Computed values

1. C5H5NTe3 (space group #2): HLE17 computed smallest direct gap 0.337 eV